r²SCAN+D3(BJ) run on ordered W0.5Mo0.5S1.75Se0.25 (space group P3m1), at 1 GPa finished: volume = 17.9 Å³ per atom